We ran ωB97M-V//r²SCAN+rVV10 with a CCSD(T) cluster correction on the etch step (*O)3Si(OH) + HF(g) → (*O)3SiF + H2O(g) (HF replacing OH) on amorphous SiO2 with 4.1 OH per nm² (at a site where one Si atom starts bonded to O at 1.59, O at 1.61, O at 1.64, O at 1.65 Å, 1.45 nm² cell) (remark: not checked against measurements; one patch of a glass that a learned potential made; one site of one small amorphous model; the surface is metastable, as it has a lower form) and found that its adsorption energy before reaction (negative if bound) is -0.60 eV, its reaction energy (from the separated reactants to the separated products) is -0.19 eV, its reaction energy (from the separated reactants to the adsorbed products, before desorption) is -0.82 eV and its desorption energy of the gaseous product is 0.63 eV.
When the reaction B(CH3)3(g) → B(CH3)2* + CH3* (dissociative adsorption) at two neighbouring atoms of a step's edge (bare C and bare C) on otherwise H-terminated 4H-SiC(0001) with bilayer steps (2.62 nm² cell) is calculated with rev-vdW-DF2//r²SCAN+rVV10 (remark: not checked against measurements), the adsorption energy before reaction (negative if bound) is -0.34 eV and the reaction energy (from the separated reactants to the product) is -2.56 eV.
When the etch step CCl4(g) → CCl3 (on 2 Pd) + Cl (on 3 Pd), where the CCl3 is held only through its Cl, with no bond from its C to the surface (CCl4 breaking its C-Cl bond) on bare Pd(111) (1.05 nm² cell) is calculated with rev-vdW-DF2//r²SCAN+rVV10 (remark: not checked against measurements; its electronic state is in doubt), the adsorption energy before reaction (negative if bound) is -0.73 eV.
We ran r²SCAN+rVV10 on the etch step (*Si)SiH3 + H2O(g) → *SiH + SiH3(OH)(g) (H2O breaking the last Si-Si back bond) on Si(111), with one H on each top Si atom (1.15 nm² cell) (remark: not checked against measurements) and found that its adsorption energy before reaction (negative if bound) is -0.13 eV, its reaction energy (from the separated reactants to the separated products) is -0.50 eV, its reaction energy (from the separated reactants to the adsorbed products, before desorption) is -0.68 eV and its desorption energy of the gaseous product is 0.19 eV.
We ran HSE06-D3(BJ)//r²SCAN+rVV10 on the reaction Si2H6(g) → Si2H5* + H* (dissociative adsorption; Si2H5 goes to the Ge atom and H to the Si atom) at the two atoms of one dimer (bare Si and bare Ge) on 2×1-reconstructed clean Si(001) (2.36 nm² cell) (remark: not checked against measurements) and found that its adsorption energy before reaction (negative if bound) is -0.88 eV and its reaction energy (from the separated reactants to the product) is -2.38 eV.
We ran RPBE//r²SCAN+rVV10 on the etch step *NH + HBr(g) → Br (on 1 Al) + *NH-H (HBr splitting its H-Br bond; once the site has reacted with 1 HBr) on clean AlN(101̄0) (0.93 nm² cell) (remark: not checked against measurements) and found that its adsorption energy before reaction (negative if bound) is -0.24 eV and its reaction energy (from the separated reactants to the product) is -1.68 eV.
We ran RPBE//r²SCAN+rVV10 on the reaction Ru(dmbd)(CO)3 → Ru(dmbd)(CO)2* + CO* (dissociative adsorption; dmbd = 2,3-dimethylbutadiene) on bare TiN(100) (1.16 nm² cell) (remark: not checked against measurements) and found that its adsorption energy before reaction (negative if bound) is 0.66 eV.
When the etch step (*Ge)2(*GeH)GeH + HF(g) → (*Ge)2(*GeH)GeF + H2(g) (HF replacing H) on Ge(100)-2×1 with the dangling bond of every dimer atom saturated by one H (1.28 nm² cell) is calculated with r²SCAN+rVV10 (remark: not checked against measurements), the adsorption energy before reaction (negative if bound) is -0.24 eV, the reaction energy (from the separated reactants to the separated products) is -0.37 eV, the reaction energy (from the separated reactants to the adsorbed products, before desorption) is -0.43 eV and the desorption energy of the gaseous product is 0.06 eV.
We ran RPBE//r²SCAN+rVV10 on the ligand transfer F* + SiCl4 → Cl* + SiFCl3, which hands Cl to a top La atom (originally bonded to 9 F) on LaF₃(0001) (1.33 nm² cell) (remark: not checked against measurements; other bonds change too) and found that its adsorption energy before reaction (negative if bound) is 0.73 eV, its reaction energy (from the separated reactants to the separated products) is -0.40 eV, its reaction energy (from the separated reactants to the adsorbed products, before desorption) is -0.13 eV and its desorption energy of the gaseous product is -0.27 eV.
We ran r²SCAN+rVV10 on the reaction GaCH3(g) + NH2* → NH(GaH(CH3))* (insertion in a surface bond) at a surface Ga atom on GaN(0001) surface with spectator H adatoms away from the reaction site (H on three top atoms in four, a neighbouring Ga bears H, 1.05 nm² cell) (remark: not checked against measurements; the surface rearranged as it relaxed) and found that its adsorption energy before reaction (negative if bound) is -3.10 eV and its reaction energy (from the separated reactants to the product) is -2.24 eV.
When the reaction SiH4(g) + H* → SiH3* + H2(g) (exchange with a surface group; the molecule's Si atom gives one of its own H atoms to the leaving group, and takes the surface's) at a surface In atom on H-covered (0001) surface of InN (H on three top atoms in four, 1.30 nm² cell) is calculated with ωB97M-V//r²SCAN+rVV10 (remark: not checked against measurements), the adsorption energy before reaction (negative if bound) is -0.55 eV, the reaction energy (from the separated reactants to the separated products) is -0.32 eV, the reaction energy (from the separated reactants to the adsorbed products, before desorption) is -0.54 eV and the desorption energy of the gaseous product is 0.22 eV.
When the ligand transfer O* + Hhfac → O-H* + hfac*, which hands hfac to a top Ti atom (originally bonded to 5 O) on unmodified anatase TiO₂(101) (1.55 nm² cell) is calculated with ωB97M-V//r²SCAN+rVV10 (remark: not checked against measurements), the adsorption energy before reaction (negative if bound) is -1.12 eV, the reaction energy (from the separated reactants to the product) is -1.21 eV and the reaction energy (from the separated reactants to the product, in the surface's lowest form found) is -1.52 eV.
We ran rev-vdW-DF2//r²SCAN+rVV10 on the reaction SiHCl3(g) → SiHCl2* + Cl* (dissociative adsorption) at the two atoms of one dimer (bare Si and bare Si) on otherwise H-covered Si0.75Ge0.25(001)-2×1 (2.41 nm² cell) (remark: not checked against measurements; one random arrangement of the alloy) and found that its adsorption energy before reaction (negative if bound) is -0.37 eV and its reaction energy (from the separated reactants to the product) is -2.28 eV.
When the reaction O-H* + Zr(NMe2)4 → O-Zr(NMe2)3* + HNMe2 (first ligand exchange) on amorphous Ta₂O₅ with an areal OH density of 4.7 groups/nm² (1.27 nm² cell) is calculated with rev-vdW-DF2//r²SCAN+rVV10 (remark: not checked against measurements; one patch of a glass that a learned potential made), the adsorption energy before reaction (negative if bound) is -1.41 eV and the reaction energy (from the separated reactants to the adsorbed products, before desorption) is -1.91 eV.
When the reaction N-MoF5* + N2H4 → N-MoF4(NHNH2)* + HF (co-reactant's ligand exchange; following N-H* + MoF6 → N-MoF5* + HF; the grafted Mo is bonded to one N of the surface; one surface proton has also moved) on β-Si3N4(0001) with 6.0 NH2 and 6.0 NH per nm² (1.50 nm² cell) is calculated with r²SCAN+rVV10 (remark: not checked against measurements), the adsorption energy before reaction (negative if bound) is -0.85 eV, the reaction energy (from the separated reactants to the separated products) is 0.11 eV, the reaction energy (from the separated reactants to the separated products, at the best site found) is 0.02 eV, the reaction energy (from the separated reactants to the adsorbed products, before desorption) is -0.68 eV and the desorption energy of the gaseous product is 0.79 eV.
We ran HSE06-D3(BJ)//r²SCAN+rVV10 on the ligand transfer Cl* + BBr3 → Br* + BClBr2, which hands Br to a top Hf atom (originally bonded to 4 O and 3 Cl) on chlorine-terminated m-HfO₂(1̄11) with a Cl surface density of 9.2 nm⁻² (1.31 nm² cell) (remark: not checked against measurements; includes the strain of a crowded layer) and found that its adsorption energy before reaction (negative if bound) is -0.55 eV.
When the reaction AsH3(g) → AsH2* + H* (dissociative adsorption; AsH2 goes to the Ge atom and H to the Sn atom) at the two atoms of one dimer (bare Ge and bare Sn) on clean Ge(001)-2×1 (2.56 nm² cell) is calculated with rev-vdW-DF2//r²SCAN+rVV10 (remark: not checked against measurements), the adsorption energy before reaction (negative if bound) is -0.65 eV and the reaction energy (from the separated reactants to the product) is -1.04 eV.
When the reaction SiMe3(NMe2) → SiMe3* + NMe2* (dissociative adsorption) on bare monoclinic WO3(001) (1.08 nm² cell) is calculated with RPBE//r²SCAN+rVV10 (remark: not checked against measurements), the adsorption energy before reaction (negative if bound) is 1.23 eV.
When the ligand transfer F* + HBr → Br* + HF, which hands Br to a top Zn atom (originally bonded to 4 F and 1 O) on fluorinated wurtzite ZnO(10-10), with 11.9 F per nm² (1.34 nm² cell) is calculated with HSE06-D3(BJ)//r²SCAN+rVV10 (remark: not checked against measurements; the surface is metastable, as it has a lower form), the adsorption energy before reaction (negative if bound) is -0.38 eV, the reaction energy (from the separated reactants to the separated products) is -0.86 eV, the reaction energy (from the separated reactants to the adsorbed products, before desorption) is -1.03 eV and the desorption energy of the gaseous product is 0.17 eV.
When the reaction AsH3(g) → AsH2* + H* (dissociative adsorption; AsH2 goes to the Ga atom and H to the As atom) at a threefold atom at the trench's edge and the dimer atom that it bears (bare Ga and bare As) on clean GaAs(001) beta2(2x4) (2.55 nm² cell) is calculated with ωB97M-V//r²SCAN+rVV10 (remark: not checked against measurements), the adsorption energy before reaction (negative if bound) is -0.69 eV and the reaction energy (from the separated reactants to the product) is -1.04 eV.
We ran RPBE//r²SCAN+rVV10 on the reaction MoCl5 → MoCl4* + Cl* (dissociative adsorption) on bare Ru(0001) (1.01 nm² cell) (remark: not checked against measurements) and found that its adsorption energy before reaction (negative if bound) is -3.00 eV and its reaction energy (from the separated reactants to the product, at the best site found) is -3.45 eV.
We ran HSE06-D3(BJ)//r²SCAN+rVV10 on the reaction NH3(g) + CH3* → NH2* + CH4(g) (exchange with a surface group; the molecule's H atom bonds to the surface group's C atom, and the rest of the molecule stays on the surface) at a surface Ga atom on otherwise clean Al₀.₅Ga₀.₅N(101̄0) surface (a neighbouring N bears H, 1.27 nm² cell) (remark: not checked against measurements; one random arrangement of the alloy) and found that its adsorption energy before reaction (negative if bound) is -1.60 eV, its reaction energy (from the separated reactants to the separated products) is -0.39 eV, its reaction energy (from the separated reactants to the adsorbed products, before desorption) is -0.70 eV and its desorption energy of the gaseous product is 0.31 eV.
We ran rev-vdW-DF2//r²SCAN+rVV10 on the reaction Si2H6(g) → SiH3* + SiH3* (dissociative adsorption; SiH3 goes to the P atom and SiH3 to the Si atom) at the two atoms of one dimer (bare Si and bare P) on otherwise hydrogen-terminated Si(001) 2x1 surface (2.36 nm² cell) (remark: not checked against measurements) and found that its adsorption energy before reaction (negative if bound) is -0.42 eV and its reaction energy (from the separated reactants to the product) is -0.90 eV.
We ran RPBE//r²SCAN+rVV10 on the ligand transfer F* + TiCl4 → Cl* + TiFCl3, which hands Cl to a top Sn atom (originally bonded to 6 F) on SnF₄(001) (1.65 nm² cell) (remark: not checked against measurements) and found that its adsorption energy before reaction (negative if bound) is 0.60 eV, its reaction energy (from the separated reactants to the separated products) is -0.46 eV, its reaction energy (from the separated reactants to the adsorbed products, before desorption) is 0.02 eV and its desorption energy of the gaseous product is -0.48 eV.